{"formula": "PdCaF6", "sg": "R-3", "xc": "r2SCAN+rVV10", "enthalpy of formation [eV atom⁻¹]": -2.55}
{"formula": "AlAg2Ca2", "sg": "Immm", "xc": "r2SCAN", "enthalpy of formation [eV atom⁻¹]": -0.34}
{"formula": "Cd32Te32Cl", "sg": "P-43m", "case": "treated as non-magnetic", "xc": "r2SCAN+rVV10", "enthalpy of formation [eV atom⁻¹]": -0.50}
{"formula": "Al5Cu", "sg": "P4/mmm", "xc": "r2SCAN", "enthalpy of formation [eV atom⁻¹]": -0.06}
{"formula": "WSc3O7", "sg": "C2", "case": "treated as non-magnetic", "xc": "r2SCAN", "enthalpy of formation [eV atom⁻¹]": -3.27}
{"formula": "Al47MnSc16", "sg": "I4/mmm", "case": "treated as non-magnetic", "xc": "r2SCAN", "enthalpy of formation [eV atom⁻¹]": -0.46}
{"formula": "SnAl11Mg17", "sg": "Cm", "xc": "r2SCAN", "enthalpy of formation [eV atom⁻¹]": -0.01}
{"formula": "RuSi2", "sg": "Cmce", "xc": "r2SCAN+rVV10", "enthalpy of formation [eV atom⁻¹]": -0.57, "lab value": "RuSi2 (phase not stated): formation enthalpy = -16 kcal/mol (298 K)"}
{"formula": "Hf4ZrN5", "sg": "R-3m", "xc": "r2SCAN", "enthalpy of formation [eV atom⁻¹]": -1.79}
{"formula": "Li7Ag24", "sg": "Amm2", "case": "no spin", "xc": "r2SCAN", "enthalpy of formation [eV atom⁻¹]": -0.08}
{"formula": "GaTlTe2", "sg": "I4/mcm", "xc": "r2SCAN", "enthalpy of formation [eV atom⁻¹]": -0.46}
{"formula": "Bi12Rh4La", "sg": "Im-3", "xc": "r2SCAN+rVV10", "enthalpy of formation [eV atom⁻¹]": -0.29}